Simulation summary

## ringwoodite (magnesium orthosilicate)
DFT (r2SCAN) results
mass density: 3.57 g/cc
energy relative to competing phases: 55 meV per atom
cohesive energy: 5.80 eV/atom
expt.: density 3.56 g/cm³ (ringwoodite)

## V8Cr4Ni3Si [Cmmm]
DFT (r2SCAN) results
mass density: 6.86 g/cc
energy relative to competing phases: 62 meV per atom
cohesive energy: 4.53 eV/atom
density of states at the Fermi level: 1.00 per eV per atom

## Ca₃Ti₃Cu₄ [P4/mmm]
DFT (r2SCAN) results
mass density: 4.29 g/cc
energy relative to competing phases: 163 meV per atom
cohesive energy: 3.54 eV/atom
density of states at the Fermi level: 0.69 per eV per atom

## WP₂Se₇ [P1̄]
r²SCAN+rVV10 results
mass density: 5.30 g/cc
energy relative to competing phases: 55 meV per atom
cohesive energy: 3.61 eV/atom

## ScAlP2 [I41/amd]
r²SCAN+rVV10 results
mass density: 3.16 g/cc
energy relative to competing phases: 258 meV per atom
cohesive energy: 4.72 eV/atom
density of states at the Fermi level: 0.06 per eV per atom

## B34O9S28 [P3]
r²SCAN+rVV10 results
mass density: 2.49 g/cc
energy relative to competing phases: 33 meV per atom
cohesive energy: 5.49 eV/atom

## wolframite-type indium vanadate
DFT-PBEsol results
mass density: 5.81 g/cc
energy relative to competing phases: 46 meV per atom
expt.: InVO4 (phase not stated): density 4.61 g/cm³ (crystalline phase)

## Li₂BiIO₅ [P4mm]
DFT (r2SCAN) results
mass density: 4.93 g/cc
energy relative to competing phases: 243 meV per atom
cohesive energy: 3.42 eV/atom

## Cu4Bi2O [P1]
r²SCAN+rVV10 results
mass density: 9.87 g/cc
energy relative to competing phases: 93 meV per atom
cohesive energy: 3.72 eV/atom
density of states at the Fermi level: 0.28 per eV per atom

## PtMoS4 [P63/mmc]
r²SCAN+rVV10 results
mass density: 6.11 g/cc
energy relative to competing phases: 88 meV per atom
cohesive energy: 4.70 eV/atom

## HfTi₃O₅ [P2₁/c]
r²SCAN+U results
mass density: 6.46 g/cc
energy relative to competing phases: 79 meV per atom
density of states at the Fermi level: 0.07 per eV per atom

## Ti₂O₃ (titanium sesquioxide) [C2/m]
r²SCAN+U results
mass density: 4.30 g/cc
expt.: Ti2O3 (R-3c): density 4.56 g/cm³